Computed values

When Ta₃O₈ (space group Pmma, No. 51) (-1.5% [010] uniaxial strain) is calculated with r2SCAN+SOC, the calculated bandgap is 0.00 eV. When IrRuO₄ (space group Cmmm, No. 65) (+2% [010] uniaxial strain) is calculated with r²SCAN (remark: doubtful), the energy difference ΔE with respect to the unstrained lattice is 5.339 meV per atom. When PbNb₃O₆ (space group P6₃22, No. 182) is calculated with DFT-LDA, the mean density of states in a window of roughly ±0.4 eV centred on EF is 0.409 states/eV per atom. We ran MACE-MPA-0 (machine-learned potential) on Zn₂LuSbO₆ (space group R3, No. 146) and found that its bulk modulus K is 60 GPa. When Pb₆GeSi₅ (space group P3m1, No. 156) is calculated with PET-MAD-S 1.6 (machine-learned potential), the lowest q = 0 optical phonon frequency ν_opt (minus sign if imaginary) is 16.76 1/cm. When B35 FeGe (+3% [0001] uniaxial strain) is calculated with r2SCAN-L, the mean density of states in a window of roughly ±0.2 eV centred on EF is 0.805 states/eV per atom, the degree of spin polarisation around EF is -0.33 % and the maximum local spin moment is 2.032 μ_B. As measured, unstrained FeGe (hexagonal, P6/mmm) has an ordered moment of 1.67 μB (for Fe, 4.2 K). When Hg₃GeO₄ (space group P1, No. 1) (+1.5% biaxial strain parallel to (100), zero out-of-plane strain) is calculated with r2SCAN+D3(BJ) (remark: doubtful), the directionally averaged hole effective mass (harmonic mean) is 1.184 m_e. When VFeCoAu (space group Pmmm) is calculated with WC (remark: doubtful), the net magnetization is 0.24 μB per atom. We ran LDA (VWN) on PdEuGe₃ (space group I4mm, No. 107) and found that its net magnetization is 1.36 μB per atom. When C5H8Te3 (space group C2/c) (at 2 GPa) is calculated with HSE06+D3, the calculated smallest direct gap is 1.319 eV and the directionally averaged hole effective mass (harmonic mean) is 0.980 m_e. When ZnMg₂Te₃ (space group Immm, No. 71) is calculated with AM05, the calculated bandgap is 0.00 eV. We ran PBE+U on Zn₂Mn₃LiO₈ (space group C2/c, No. 15) and found that its mean atomic volume is 10.5 A^3/atom.